Computed values

shorted metal-ferroelectric-metal structure of Pca2_1 Hf₀.₅Zr₀.₅O₂(001) with Ta-terminated TaN(111) as top and bottom electrodes, film: 8 cation layers of ordered alloy, electrodes: rock-salt TaN strained to film, model: abrupt and single-domain, P reference: cubic fluorite, top interface: 1/2 N added per outermost cation, P direction: away from top by LDA on r2SCAN+rVV10 geometries (remark: not checked against measurements; an electrode reconstructed; an electrode reconstructed in the reference capacitor) => ΔΦ_Bn (top interface, vs. stoichiometric interface) 0.04 eV
clean monoclinic HfO₂(001) surface, surface Hf atom (bonded to 5 O, and to O of the adsorbate; 0.8 Å below the adsorbate-free surface's top heavy atom; one of 2 alike) beside intact adsorbed O3, surface coverage 0.95 nm⁻² by HSE06 ΔSCF on r2SCAN+rVV10 geometries (remark: its lab check passed, but had no case like this; the surface is metastable, as it has a lower form; its calibration, in a metal, may not carry over; at best metastable, as a reacted form is lower; a bond of the surface opens; less sure for a transition metal in a compound) => binding energy E_b of the hafnium 4f7/2 level with respect to the vacuum level of the surface without adsorbates (calibrated to one measured line) 22.13 eV
Ir(CH₂CHCH₂)₃(ads) → Ir(CH₂CHCH₂)₂(CH₂CCH₂)(ads) + H(ads) on Ir(211) at a NH precoverage of 7.7 nm⁻², slab cell with a surface area of 1.82 nm² by RPBE//rev-vdW-DF2 => saddle-point energy with respect to the gaseous reactant 2.61 eV, ΔE_a,app (covered − clean), with gas-phase reference states 4.00 eV
surface reaction Al(CH₃)₃Cl* + Cu* → Al(CH₃)₂Cl* + Cu(CH₃)* on θ-CuAl₂(101) with a mixed Al/Cu surface termination by rev-vdW-DF2 (remark: this method missed its lab check; the barrier may be too low, as DFT didn't follow the whole path; a lower minimum lies just before the saddle) => E_TS − E_IS, with the reactants adsorbed separately as the initial state 0.41 eV
bixbyite In2O3 (Ia-3), Te on O's site, net spin 1 μB at charge +3 and 0 μB at charge +2, in a metastable form at charge +2 by HISS (remark: it has rearranged away from the named sites; one charge is never the lowest (negative U); this method missed its lab check) => ε(3+/2+) − E_v 2.11 eV, E_c − ε(3+/2+) 1.44 eV
Si0.5Ge0.5(100)-(2×1), with one H on each dimer atom, reaction Si-H* + ZrCp(NMe2)3 → Si-Zr(C5H5)(NMe2)2* + HNMe2 (ligand exchange on a hydrogen-ended surface), 1.22 nm² cell by RPBE//r2SCAN+rVV10 (remark: not checked against measurements; one random arrangement of the alloy) => precursor-state adsorption energy before reaction (negative = bound) 0.50 eV, energy of the separated products relative to the separated reactants 0.63 eV, ΔE_rxn from the separated reactants to the adsorbed products, prior to desorption 1.25 eV, energy needed to release the adsorbed product into the gas phase -0.62 eV
amorphous ternary oxide containing gallium and zinc in a mole ratio of 5 to 1, O atom (bonded to 3 Ga; 3.42 Å from the defect) at an O vacancy (charge +2; the missing O was bonded to 3 Ga; nearest metals Ga at 1.6 Å, Ga at 2.2 Å, Ga at 2.6 Å, Ga at 3.3 Å and Ga at 3.4 Å) by LAK on r2SCAN geometries (remark: such values missed their lab check; a learned potential made the glass; includes a lasting rearrangement of the glass; the sign means little, as η is near 1) => nuclear quadrupole coupling constant C_Q of ¹⁷O 4.26 MHz
4H-SiC, C-on-Si antisite defect neighboring the C self-interstitial (C_{Si}–Cᵢ), 4H polytype, charge +1, spin 1/2, on the quasi-cubic site of Si, about Cs symmetry, nucleus: C with 4 Si at 1.88 to 1.89 Å, 4.24 Å from the atom with the most spin, mean of 2 alike by HSE06 => smallest-magnitude principal component of the carbon-13 HFC tensor 9.06 MHz, ¹³C hyperfine principal value A_2 (intermediate in magnitude) 9.07 MHz, ¹³C hyperfine tensor eigenvalue with the largest absolute value 13.2 MHz, part of the ¹³C hyperfine constant a_iso due to core-electron spin polarization -1.14 MHz
zinc blende AlN with B on 8.33% of the cation sites and Gd on 8.33% of the cation sites, stress-free, one quasi-random Al40B4Gd4N48 cell by PBEsol (remark: not checked against measurements) => energy referenced to the wurtzite polymorph 44.2 meV per formula unit
Si-Si oxidation in the Si(SiH₃)(OH)₂-SiH₃ silicon cluster model by H₂O₂(aq), stepwise oxidation mechanism, 6 additional explicit waters, etchant concentration 1 mol/L by LC-ωPBE-D3(BJ)/SMD//B3LYP-D4 (remark: this method missed its lab check) => Gibbs free energy of activation ΔG‡ at 25 °C for the greatest climb from the reactants or any previously reached minimum 110.4 kJ/mol, log₁₀(k_TST/s⁻¹) per bond (25 °C, [etchant] = 1 M) -6.5
amorphous ternary oxide containing gallium and zinc in a mole ratio of 1 to 5, nearest metal to an H on metal at an O vacancy holding one H (charge -1; with two electrons trapped on metals) by LAK on r2SCAN geometries (remark: such values missed their lab check; a learned potential made the glass; some sites may ionize in a larger cell; most sites are probably less stable than at charge +1) => average magnitude of C_Q(⁷¹Ga) over 4 such Ga sites 15.4 MHz, smallest magnitude of the ⁷¹Ga quadrupole coupling constant C_Q over 4 sites where the metal is Ga 9.1 MHz, ⁷¹Ga nuclear quadrupole coupling constant C_Q (largest absolute value, 4 sites with Ga in that position) 22.6 MHz, site-to-site variation (1σ) in the magnitude of the ⁷¹Ga nuclear quadrupole coupling constant C_Q among 4 gallium sites 6.9 MHz
CH₃ adsorbed on Si-terminated CoSi₂(111) precovered with 3.4 acac per nm², 1.49 nm² cell, acac: acetylacetonate by rev-vdW-DF2 (remark: the surface itself rearranges; the layer rearranges into a higher form than its reference, and a lower one may exist; the layer has a lower arrangement that the search missed) => shortest C–Si bond length between adsorbate and surface 1.90 Å, C–H bond length in the adsorbate 1.10 Å
amorphous indium gallium zinc oxide with an atomic ratio of In:Ga:Zn = 1:4:1, O atom (bonded to 3 Ga; to 1 In and 2 Ga without the defect; 2.79 Å from the defect) at interstitial H (charge -1; as a hydroxyl; nearest metals Ga at 2.3 Å, Ga at 2.5 Å, Ga at 2.5 Å, Ga at 2.6 Å and Ga at 2.7 Å) by LAK on r2SCAN geometries (remark: such values missed their lab check; a learned potential made the glass; it may ionize in a larger cell; metals trap two of the electrons, and in HSE06 such forms are almost never as stable as charge +1) => nuclear quadrupole coupling constant C_Q of ¹⁷O 5.11 MHz
4-layer GaS with AbbA BccB CaaC AccA stacking, stacking listed bottom to top, anions in uppercase by rev-vdW-DF2 (remark: not checked against measurements; this method probably binds layers somewhat too strongly) => interlayer E_bind (per interface) 15.85 meV/Å^2
Hf-on-Si substitution near the interface between an orthorhombic Hf₀.₅Zr₀.₅O₂(100) overlayer and amorphous SiO₂, 4-coordinated site (all O) in amorphous SiO₂, 2.1 Å away from interface 2 by HSE06 (remark: one site in one model; shallow levels aren't counted; includes a wider rearrangement of the stack; a more oxidized form may be more stable; its depth differs with its charge) => thermodynamically stable charge state at E_F = E_VBM of orthorhombic Hf₀.₅Zr₀.₅O₂ 4 e, q_stable at E_F = E_CBM of orthorhombic Hf₀.₅Zr₀.₅O₂ 0.00 e
β phase of the clean AlAs(001)-c(4×4) surface, reaction Ga(CH3)3(g) → Ga(CH3)2* + CH3* (dissociative adsorption) at the two atoms of one dimer (bare As and bare As), central dimer of the block, 1.28 nm² surface cell by HSE06-D3(BJ)//r2SCAN+rVV10 (remark: not checked against measurements) => precursor-state adsorption energy before reaction (negative = bound) -0.77 eV, energy change on going from the separated reactants to the product -1.41 eV
W diffusion along the Σ19 (116)[1-10] symmetric tilt grain boundary in bcc Mo by PBEsol (remark: the same calculation in r2SCAN missed its lab check; may depend on the cell's width) => migration energy of the W–vacancy pair on Mo sites along [11̄0] 1.18 eV
amorphous In-Zn oxide (In:Zn = 2:1), In atom (bonded to 6 O; 3.73 Å from the defect) at an O vacancy holding one H (charge -1; as H on metal; the missing O was bonded to 3 In and 1 Zn; nearest metals In at 1.9 Å, In at 2.1 Å, In at 2.6 Å, Zn at 2.7 Å and In at 2.9 Å) by LAK on r2SCAN geometries (remark: such values missed their lab check, which had only other elements; a learned potential made the glass; it may ionize in a larger cell; metals trap two of the electrons, and in HSE06 such forms are almost never as stable as charge +1) => ¹¹⁵In C_Q -227 MHz
the gas-phase dissociation Mg(NH2)(OtBu) → Mg(OtBu) + NH2 by CCSD(T)//ωB97X-D3(BJ) (remark: not checked against measurements) => dissociation energy at 0 K 3.58 eV
the aqueous conversion of [Pb(C2HO4)(H2O)2]⁺ (distorted seesaw, singlet, ligand bound by 2 carboxyl O, protonated at carboxyl O) to [Pb(C2HO4)(H2O)4]⁺ (square pyramidal, singlet, ligand bound by 1 carboxyl O, protonated at carboxyl O), balanced by liquid water; ligand, in any protonation state: oxalate by LC-ωPBE-D3(BJ)/SMD//B3LYP-D4 with no outer waters (remark: not checked against measurements) => standard Gibbs free energy change at 25 °C 23.3 kJ/mol
intermetallic CoFe (No. 221), tensile axis ∥ [111], all other σ_ij = 0 by PBEsol (remark: past the first instability in PBEsol) => stored elastic energy at 20% elongation 263.6 meV atom⁻¹, stored elastic energy at 22.5% elongation 311.1 meV atom⁻¹, stored elastic energy at 25% elongation 358.7 meV atom⁻¹, stored elastic energy at 27.5% elongation 405.9 meV atom⁻¹, stored elastic energy at 30% elongation 452.6 meV atom⁻¹, stored elastic energy at 32.5% elongation 498.4 meV atom⁻¹
vanadium nitride (V₂N) (No. 162), interstitial C (Cᵢ), lowest-energy site, C coordinated by 6 V and 1 N, host N pushed off lattice sites by r²SCAN (remark: rough, from a coarse k-mesh) => Ω_rel 4.8 Å3
hydroxylated h-La₂O₃(0001) with 10.0 OH/nm², reaction O-H* + Zr(NMe2)4 → O-Zr(NMe2)3* + HNMe2 (first ligand exchange), in-plane supercell area 1.20 nm² by r2SCAN+rVV10 => ZPE contribution to the adsorption energy of the precursor state before reaction 0.02 eV, change in zero-point energy from the separated reactants to the separated products 0.07 eV
amorphous In-Ga oxide (In:Ga = 2:1), O atom (bonded to 3 In and 1 Ga; 3.12 Å from the defect) at an O vacancy (charge 0; the missing O was bonded to 2 In and 1 Ga; nearest metals Ga at 1.6 Å, In at 2.0 Å, In at 2.6 Å, In at 3.1 Å and In at 3.4 Å) by r²SCAN (remark: such values missed their lab check; a learned potential made the glass) => nuclear quadrupole coupling constant C_Q of ¹⁷O 3.01 MHz, quadrupole asymmetry parameter η 0.74
intermediate 2 for water attack cleaving the Si–Ge bond of Si(GeH₃)(OH)₂–GeH₃, a cluster model of SiGe, in aqueous solution, 2 further explicit waters, in pure water, associative path; at this point: with the bond broken and a new group on the center by B3LYP-D4/C-PCM => length of the Si–Ge bond to the leaving group 4.257 Å
BN (No. 216), vanadium on the B site, charge -1, spin 3/2, about C3v symmetry, nucleus: B with 4 N at 1.50 to 1.59 Å, 2.57 Å from the atom with the most spin, mean of 3 alike by r2SCAN on HSE06 geometries (remark: the sign means little, as η is near 1) => ¹¹B quadrupolar coupling constant C_Q 0.49 MHz
amorphous form of Ga₂O₃, O atom (bonded to 3 Ga; 1.86 Å from the defect) at interstitial H (charge -1; as a hydroxyl; nearest metals Ga at 2.5 Å, Ga at 2.5 Å, Ga at 2.7 Å, Ga at 2.9 Å and Ga at 3.1 Å) by LAK on r2SCAN geometries (remark: such values missed their lab check; a learned potential made the glass; metals trap two of the electrons; the sign means little, as η is near 1) => nuclear quadrupole coupling constant C_Q of ¹⁷O 2.16 MHz
α-Al2O3 (R-3c), Ca on Al's site next to a vacancy of O, charge 0, spin 1/2, about C1 symmetry, nucleus: Al with 5 O at 1.83 to 1.96 Å, with the most spin by r2SCAN on HSE06 geometries (remark: the sign means little, as η is near 1) => quadrupole coupling constant C_Q(²⁷Al) 2.48 MHz
reaction Al(C2H5)(EtCp)* → Al(C2H5)* + (EtCp)* on Al-terminated Ni2Al3(10-11) by harmonic transition-state theory on optB88-vdW//rev-vdW-DF2 (remark: the same calculation in rev-vdW-DF2 missed its lab check on barriers; the saddle has no imaginary mode on a rigid slab; the barrier may be too low, as DFT didn't follow the whole path) => log10 of the reverse rate coefficient in s⁻¹ per surface site at 300 °C, for unit coverages of the reacting species 6.6
Cu (No. 225), Ir_Cu + H_i defect complex, 108-site supercell, pair separation 1.69 Å, 3 common host neighbors, H coordinated by 3 Cu by r²SCAN => relaxation volume change ΔV_rel on pairing 1.6 Å3, maximum host-atom displacement 0.15 Å, partial charge on iridium from Bader analysis -0.57 e, shortest iridium-copper distance 2.54 Å, Ir off-site displacement 0.06 Å, partial charge on hydrogen from Bader analysis -0.22 e
m-ZrO₂, Ru on the Zr site (Ru_{Zr}), Q = 0, S = 1, ~C1 by r2SCAN on HSE06 geometries => spin population summed over all O atoms 0.44 electrons, spin population summed over all Ru atoms 1.52 electrons, spin population summed over all Zr atoms 0.03 electrons
amorphous InGaZnO₄ surface model (OH coverage = 6.9 nm⁻²), band of the O-H stretch of hydrogen-bonded OH bonded to Ga and In (the higher in wavenumber of 2 such; one mode per cell) at the reacting site after the step O-H* + O-WF5* → (O)2WF4* + HF (earlier: WF6 binds at O-H and loses F as HF), 1.2 nm² per periodic cell by r2SCAN+rVV10 (remark: such values missed their lab check in r2SCAN+rVV10; one small patch, and a learned potential made the glass; the product may have lower forms) => harmonic frequency 3576 cm⁻¹, vibrational wavenumber in the harmonic approximation with hydrogen exchanged for deuterium 2605 cm⁻¹